| Formula | Space group | Case | Functional | Result | expt. |
|---|---|---|---|---|---|
| monoclinic ordered Sn0.4Si0.6 | Cm | -1% biaxial strain in the (001) plane | DFT-PBE | computed band gap 0.25 eV | - |
| LuNbO4 | P-4m2 | - | revPBE | orientationally averaged effective hole mass (harmonic average) 1.548 m_e | - |
| monoclinic ordered Sn0.25Si0.75O2 | C2/m | -3% uniaxial strain along [010] | HSE06@PBE | computed Eg (direct) 5.715 eV | - |
| Al2Cu | P-3m1 | +1.5% uniaxial strain along [1-100] | DFT-PBEsol | computed band gap 0.00 eV | unstrained Al2Cu (Al2Cu type, I4/mcm): band gap 0 eV (a metal, no gap) |
| In4TeSe2S | P3m1 | - | DFT-HSE06 | computed Eg (direct) 1.040 eV | - |
| Co3Ni2Si10 | I4/mmm | - | DFT-r2SCAN | DOS near EF (about ±0.4 eV) 0.199 states/eV per atom | - |
| wurtzite LiBr | - | - | DFT-PBEsol | ΔHf -1.66 eV atom⁻¹ | LiBr (NaCl type, Fm-3m): formation enthalpy -83.9 kcal/mol, or -1.82 eV/atom (298 K) |
| Sn3SiO8 | Immm | +0.75% biaxial strain in the (001) plane | MACE-MPA-0 (machine-learned potential) | average volume per atom 11.5 Å³/atom | - |
| triclinic HgV2P4O14 | P-1 | - | DFT-PBE | magnetization M 0.11 μB per atom | - |
| tetragonal ordered Sc0.75Ga0.25N | I4/mmm | - | HSEsol | computed band gap 1.58 eV | - |
| gamma′-Ni3Ga | - | - | DFT-r2SCAN | magnetization M 0.24 μB per atom | Ni3Ga (Pm-3m): saturation moment per atom 0.122 μB (doped with 1 at.% Fe; printed per Fe atom, magnetization) |
| monoclinic CdZn2Se3 | Cc | - | PET-MAD-S 1.6 (machine-learned potential) | average volume per atom 24.6 Å³/atom | - |